Calculated properties

Calculations on MgCd4Se5 (I-4m2, tetragonal) (constrained to the MgCd4S5 lattice) with r²SCAN+D4 yield a calculated band-gap energy of 1.70 eV.

Calculations on ScTiCu4ZnAl (P4/mmm) with HISS yield a calculated band-gap energy of 0.00 eV.

Calculations on AuCd2AlSe4 (I-42m, tetragonal) with DFT (LDA) yield a cell volume per atom of 25.3 Å³ per atom.

With DFT-PBEsol, we obtain for NbVO5 (Ama2, orthorhombic) a cell volume per atom of 20.3 Å³ per atom.

Calculations on Ru5IrNi3 (P31m, trigonal) with DFT-PBEsol yield a wavenumber of the lowest-lying optical phonon at the Brillouin zone centre (negative if imaginary) of 113.0 cm⁻¹.

With MACE-MPA-0 (machine-learned potential), we obtain for CaCdO2 (P3121, trigonal) a bulk modulus B of 83 GPa.

Calculations on Ga2Al2B3As7 (I-4m2, tetragonal) with DFT (r2SCAN) (remark: without LO-TO splitting) yield a top zone-centre optical mode of 606 cm⁻¹.

With DFT (r2SCAN), we obtain for LiYPdSi (F-43m, cubic) a density ρ of 5.750 g/cc, a mean distance to the closest neighbouring atom of 2.785 Å, a lattice constant a of 6.432 Å and a mean distance between the silicon site and the 8 closest atoms of 2.785 Å.

With DFT (r2SCAN), we obtain for LaZrZn6 (P-6m2) an average DOS within approximately ±0.2 eV of the Fermi level of 0.484 states/eV per atom.

Calculations on Ni3PdIn8 (Pm-3m, cubic) with DFT (LDA) (remark: doubtful) yield an average DOS within approximately ±0.4 eV of the Fermi level of 0.377 states/eV per atom.

With PET-OMAD-S (machine-learned potential), we obtain for KTaO3 (Pm-3m, cubic) (input structure in space group P4mm) an E − E(Pm-3m) of 0.00 meV/atom.

Calculations on YAuS2 (R-3m, rhombohedral) with DFT-PBEsol yield a cell volume per atom of 26.0 Å³ per atom.

Calculations on In4GeS3 (I4/mmm, tetragonal) with HSE12 yield a calculated band-gap energy of 0.00 eV.

Calculations on La4SnSe2S (I4/mmm, tetragonal) with hybrid DFT (HSE06) yield an average DOS within approximately ±0.4 eV of the Fermi level of 0.350 states/eV per atom, a G_VRH of 37.83 GPa, an isotropic Young's modulus in the Voigt–Reuss–Hill (VRH) scheme of 95.48 GPa, a single-crystal elastic constant C11 of 159.8 GPa, a single-crystal elastic constant C12 of 17.76 GPa and a single-crystal elastic constant C13 of 18.93 GPa.

Calculations on Ta2Mn2IrRh3 (Fmmm, orthorhombic) with DFT-PBEsol yield a ΔEf of -0.44 eV/atom.

Calculations on BeGaAlSe4 (I-4) (+1.6% biaxial strain in the (001) plane, other dimensions held) with DFT-PBEsol (remark: without LO-TO splitting) yield a top zone-centre optical mode of 480 cm⁻¹.

With hybrid DFT (HSE06), we obtain for KNaCu2Se2 (P-3m1, trigonal) (ε_biax = -1% in the (0001) plane) a calculated minimum direct band gap of 1.223 eV, an elastic strain energy of 2.012 meV/atom and a mean biaxial stress (tension positive) of -1.468 GPa.

With r²SCAN+D3(BJ), we obtain for Ti3Pd2Zn (P4mm) a magnetic moment per atom of 0.15 μB/atom.

With DFT-PBEsol, we obtain for Bi2SiO5 (Cmc21) (+2.4% shear strain between [001] and [010]) a static k value of 30.6. As measured, unstrained Bi2SiO5 (orthorhombic, Cmc21) has a static permittivity of 30.

Calculations on W3S8O (Cmmm, orthorhombic) (external pressure of 8 GPa) with DFT (r2SCAN) (remark: without LO-TO splitting) yield a top zone-centre optical mode of 593 cm⁻¹.

With LDA (VWN), we obtain for KCs2F3 (I4/mmm, tetragonal) a calculated minimum direct band gap of 2.836 eV.

Calculations on Lu2AgSn (Fm-3m) with PET-OMat-S (machine-learned potential) yield a cell volume per atom of 23.8 Å³ per atom.

Calculations on In3NAs2 (P3m1) (-2% biaxial strain in the (10-10) plane) with hybrid DFT (HSE06) yield a calculated band-gap energy of 0.00 eV.

With rSCAN, we obtain for Ga2AlNP2 (I-4m2, tetragonal) a ΔEf of -0.44 eV/atom.

Calculations on CrPt2 (Immm) with DFT (r2SCAN) (remark: not the ground state; doubtful) yield an average DOS within approximately ±0.2 eV of the Fermi level of 0.851 states/eV per atom and a mean carrier speed at the Fermi energy of 3.701 10⁵ m/s.

Calculations on Ta2MoLi (P4/mmm) with DFT-PBEsol yield a ΔEf of 0.24 eV/atom.

Calculations on BaZnBO3F (P-6, hexagonal) (ε_biax = +1% in the (11-20) plane) with TASK yield a calculated minimum direct band gap of 6.467 eV.

With HISS, we obtain for TiGaSi (Cmcm, orthorhombic) (ε_biax = -2.4% in the (001) plane) a calculated band-gap energy of 0.00 eV.

Calculations on Al2At3 (I41/amd, tetragonal) with DFT (r2SCAN) (remark: without LO-TO splitting) yield a top zone-centre optical mode of 123 cm⁻¹.

Calculations on Co4Ni5PtCu2 (I4/mmm, tetragonal) with DFT-PBEsol yield an average DOS within approximately ±0.4 eV of the Fermi level of 1.010 states/eV per atom, a spin polarization around the Fermi energy of -57.70 %, a G_VRH of 108.1 GPa, an isotropic Young's modulus in the Voigt–Reuss–Hill (VRH) scheme of 279.5 GPa, a highest Gamma-point phonon wavenumber of the calculated cell of 289.3 cm⁻¹ and a maximum spin magnetic moment on a single atom of 1.748 μB.

Calculations on Sr2BN2H (R-3m, rhombohedral) with DFT-PBEsol yield a calculated band-gap energy of 2.92 eV.

Calculations on Hf3C2N (P-3m1) with DFT-PBEsol yield a single-crystal elastic constant C33 of 503.9 GPa, a single-crystal elastic constant C44 of 208.9 GPa, a VRH Poisson's ratio of 0.192, a polycrystalline longitudinal sound velocity of 6.305 km s⁻¹, a transverse wave speed cT in a polycrystalline solid of 3.895 km s⁻¹ and a Debye temperature from elastic wave velocities of 558.8 K.